Computed values

## alpha-Al2O3 [R-3c, no. 167], Fe_Al defect, charge +2, spin 3/2, about C3 symmetry, nucleus: Al with 6 O at 1.82 to 2.03 Å, 2.84 Å from the atom with the most spin, mean of 3 alike
DFT-HSE06 results
²⁷Al CQ: -2.98 MHz
η: 0.38
local spin population from Voronoi analysis: 0.003 electrons
Ns↑ − Ns↓ in the atom's PAW sphere: 0.001 electrons
p contribution to the site's PAW-sphere spin magnetisation: 0.002 electrons